Simulation summary

Task: estimate the PET-OMat-S (machine-learned potential) result for tetragonal Li2 N1 P1 Pb1 (space group P4/mmm).
Answer: lowest optical phonon frequency at Γ (imaginary shown as negative) -77.51 cm-1

Q: What does SevenNet-0 (machine-learned potential) give for rhombohedral Al1 O6 Ru1 Sc2 (space group R3)?
A: The lowest optical phonon frequency at Γ (imaginary shown as negative) is 158.6 cm-1.

Task: estimate the r²SCAN result for tetragonal Al2 As1 Sb1 (space group P-4m2).
Answer: lowest optical phonon frequency at Γ (imaginary shown as negative) 87.66 cm-1

Task: estimate the Stillinger-Weber (force field) result for trigonal S3 Se1 Zn4 (space group P3m1) (at 3 GPa).
Answer: lowest optical phonon frequency at Γ (imaginary shown as negative) 66.04 cm-1

Task: estimate the GGA-PBEsol result for cubic Ni1 Pd1 Si1 (space group F-43m).
Answer: lowest optical phonon frequency at Γ (imaginary shown as negative) 211.4 cm-1

Task: estimate the LDA result for rhombohedral Al2 P1 Sb1 (space group R3m) (-2.4% biaxial strain in the (11-20) plane).
Answer: lowest optical phonon frequency at Γ (imaginary shown as negative) 61.69 cm-1

Task: estimate the GGA-PBEsol result for GaAlAs2 (space group P3m1) (-0.8% biaxial strain in the (0001) plane).
Answer: lowest optical phonon frequency at Γ (imaginary shown as negative) 59.32 cm-1

Q: What does GGA-PBEsol give for cubic perovskite SnHfO<sub>3</sub>?
A: The lowest optical phonon frequency at Γ (imaginary shown as negative) is -173.0 cm-1, the mean high-frequency relative permittivity is 7.557, the isotropically averaged refractive index n(λ → ∞) is 2.749 and the double refraction (n<sub>e</sub> − n<sub>o</sub>) is 0.000.

Task: estimate the GGA-PBEsol result for AlHg (space group P-6m2).
Answer: lowest optical phonon frequency at Γ (imaginary shown as negative) 72.02 cm-1

Task: estimate the GGA-PBEsol result for tetragonal Cd1 Cr1 O4 (space group I4<sub>1</sub>/amd).
Answer: lowest optical phonon frequency at Γ (imaginary shown as negative) 28.90 cm-1, mean high-frequency relative permittivity 4.642, isotropically averaged refractive index n(λ → ∞) 2.155 and double refraction (n<sub>e</sub> − n<sub>o</sub>) 0.045

Q: What does PBE+D3(BJ) give for cubic Cs2 Hg1 Se1 (space group Fm-3m)?
A: The lowest optical phonon frequency at Γ (imaginary shown as negative) is 41.06 cm-1, the mean high-frequency relative permittivity is 6.324, the isotropically averaged refractive index n(λ → ∞) is 2.515 and the double refraction (n<sub>e</sub> − n<sub>o</sub>) is 0.000.

Q: What does GFN1-xTB (tight binding) give for a sheet of WMoSe4 (+1% biaxial strain in its plane)?
A: The lowest optical phonon frequency at Γ (imaginary shown as negative) is 86.59 cm-1.

Task: estimate the r²SCAN result for tetragonal Br1 Cl1 Li6 O2 (space group P4/mmm) (+2% biaxial strain in the (001) plane).
Answer: lowest optical phonon frequency at Γ (imaginary shown as negative) 105.8 cm-1

Task: estimate the EAM (force field) result for PtAgCu2 (space group C2/m).
Answer: lowest optical phonon frequency at Γ (imaginary shown as negative) 84.16 cm-1

Q: What does PET-OMat-S (machine-learned potential) give for an isolated sheet of I2 Sn1?
A: The lowest optical phonon frequency at Γ (imaginary shown as negative) is 55.04 cm-1.

Task: estimate the PBE+D3 result for alpha-LiFeO2-type LiInO<sub>2</sub> (-1.2% biaxial strain in the (001) plane).
Answer: lowest optical phonon frequency at Γ (imaginary shown as negative) 76.05 cm-1

Task: estimate the PET-OMat-S (machine-learned potential) result for Mg4ZrSnSi2N8 (space group P1).
Answer: lowest optical phonon frequency at Γ (imaginary shown as negative) 131.9 cm-1

Task: estimate the r²SCAN result for hexagonal delafossite ScCuO<sub>2</sub> (+2.4% biaxial strain in the (10-10) plane, other dimensions held).
Answer: lowest optical phonon frequency at Γ (imaginary shown as negative) 66.39 cm-1

Task: estimate the SevenNet-0 (machine-learned potential) result for rhombohedral Mg1 O6 Sn2 Zn1 (space group R3).
Answer: lowest optical phonon frequency at Γ (imaginary shown as negative) 117.2 cm-1

Task: estimate the PET-OMAD-S+D3(BJ) (machine-learned potential) result for rhombohedral Bi1 Sb1 Se2 Te1 (space group R3m) (+2.4% biaxial strain in the (0001) plane).
Answer: lowest optical phonon frequency at Γ (imaginary shown as negative) 54.01 cm-1

Q: What does PET-OMat-S (machine-learned potential) give for rhombohedral Ni3 O6 Se1 (space group R3)?
A: The lowest optical phonon frequency at Γ (imaginary shown as negative) is 162.1 cm-1.

Task: estimate the MACE-MPA-0 (machine-learned potential) result for tetragonal Nb1 O6 Sc1 Sr2 (space group P4/mmm).
Answer: lowest optical phonon frequency at Γ (imaginary shown as negative) -168.3 cm-1

Q: What does MACE-MPA-0 (machine-learned potential) give for orthorhombic Hg1 Mg5 O6 (space group Cmmm)?
A: The lowest optical phonon frequency at Γ (imaginary shown as negative) is 70.22 cm-1.

Task: estimate the PET-OMat-S (machine-learned potential) result for CuAu-ordered Ga<sub>2</sub>AsSb.
Answer: lowest optical phonon frequency at Γ (imaginary shown as negative) 64.63 cm-1

Q: What does SevenNet-l3i5+D3(BJ) (machine-learned potential) give for cubic As4 Ge3 (space group I-43d) (+0.8% biaxial strain in the (001) plane)?
A: The lowest optical phonon frequency at Γ (imaginary shown as negative) is 23.13 cm-1.

Q: What does GGA-PBE give for NiSi (space group Pmmn) (at 4 GPa)?
A: The lowest optical phonon frequency at Γ (imaginary shown as negative) is 179.2 cm-1.

Task: estimate the PBE+D3(BJ) result for monoclinic Pt1 S4 Zr1 (space group P2/m) (+1% uniaxial strain along [001]).
Answer: lowest optical phonon frequency at Γ (imaginary shown as negative) -120.7 cm-1

Task: estimate the PET-MAD-S 1.6 (machine-learned potential) result for AgAu2Pt (space group F-43m).
Answer: lowest optical phonon frequency at Γ (imaginary shown as negative) 83.09 cm-1

Q: What does GGA-PBE give for tetragonal K2 O4 Pb1 Pd1 (space group I-4m2)?
A: The lowest optical phonon frequency at Γ (imaginary shown as negative) is -172.0 cm-1.

Task: estimate the GGA-PBEsol result for cubic N8 Si5 Zr1 (space group F-43m).
Answer: lowest optical phonon frequency at Γ (imaginary shown as negative) 226.8 cm-1, mean high-frequency relative permittivity 6.422, isotropically averaged refractive index n(λ → ∞) 2.534 and double refraction (n<sub>e</sub> − n<sub>o</sub>) 0.000

Task: estimate the GGA-PBE result for calcite-type ScBO3 (space group R-3c) (at 1.5 GPa).
Answer: lowest optical phonon frequency at Γ (imaginary shown as negative) 180.7 cm-1 and mean high-frequency relative permittivity 3.907

Task: estimate the SevenNet-l3i5 (machine-learned potential) result for orthorhombic C1 N1 Nb2 (space group Pmm2).
Answer: lowest optical phonon frequency at Γ (imaginary shown as negative) 145.6 cm-1